DFT results

| Formula | Case | Method | Remark | Isotropic hyperfine parameter a for ²⁷Al [MHz] | ²⁷Al anisotropic hyperfine constant b (A∥ = a + 2b) [MHz] |
|---|---|---|---|---|---|
| wurtzite aluminium nitride | Pd<sub>Al</sub> defect, charge +1, spin 1, about C3v symmetry, nucleus: Al with 4 N at 1.87 to 1.89 Å, 3.18 Å from the atom with the most spin, mean of 6 alike | DD-PBE0 on HSE06 geometries | the isotropic part lacks core polarization | -1.22 | 0.78 |